Computed values

| Formula | Symmetry | Case | Theory | Remark | ΔE_sub [eV] |
|---|---|---|---|---|---|
| CdHg2ZnTe4 | P-42m | boron dopant on a zinc site, substituted fraction x = 1/4 | DFT-r2SCAN | doubtful | 3.11 |
| ordered PbS0.5Te0.5 | Pmc21 | gallium dopant on a lead site (6-fold site), substituted fraction x = 1/16 | PET-OMat-S (machine-learned potential) | - | 0.46 |
| La4NiGa3 | Pmm2 | Zr substituting for La (9-fold site), 1 in 16 | DFT-r2SCAN | - | 0.58 |
| Pb3SnSSe3 | Pmm2 | chlorine dopant on a selenium site (site 2 of 3), substituted fraction x = 1/12 | DFT-HSE06 | doubtful: the cells may differ in a second way, such as a distortion that only some of them made, so their differences needn't come from the stated change | -0.01 |
| Ca2Pd4SnSi3 | P-4m2 | germanium dopant on a silicon site (5-fold site), substituted fraction x = 1/12 | DFT-r2SCAN | - | 0.18 |
| Sr4Nb3O10 | I4/mmm | Ba substituting for Sr (9-fold site), 1 in 8 | DFT-r2SCAN | - | 0.24 |
| BaSrAl4 | F-43m | La substituting for Sr, 1 in 4 | SG4 | - | -0.81 |
| VNi2Zn | P4/mmm | mercury dopant on a zinc site, substituted fraction x = 1/8 | DFT-r2SCAN | - | 1.47 |
| Ba2WO3F4 | Cc | arsenic dopant on an oxygen site (site 3 of 3), substituted fraction x = 1/12 | r²SCAN+D3(BJ) | - | 7.41 |
| HfTaCN | P3m1 | B substituting for C, 1 in 9 | DFT-HSE06 | - | 0.87 |
| HgGa4Sb4Se | Cm | tin dopant on an antimony site (site 4 of 4), substituted fraction x = 1/12 | SCAN+rVV10 | doubtful: it includes the strain energy of another functional's geometry | 0.57 |
| Hf2Nb2S7Te | Cm | arsenic dopant on a sulfur site (site 2 of 7), substituted fraction x = 1/14 | r²SCAN+D3(BJ) | - | 1.78 |
| SrCa2As2 | P-3m1 | bismuth dopant on a calcium site, substituted fraction x = 1/12 | DFT-PBEsol | - | 2.28 |
| Hf5FeSb2 | C2/c | molybdenum dopant on an iron site, substituted fraction x = 1/4 | DFT-PBEsol | - | 0.88 |
| Ti3InN | R-3m | selenium dopant on a nitrogen site, substituted fraction x = 1/7 | DFT-PBEsol | doubtful | 3.59 |
| InGaSSe | C2/m | Ge substituting for Ga, 1 in 6 | r²SCAN+rVV10 | - | 1.51 |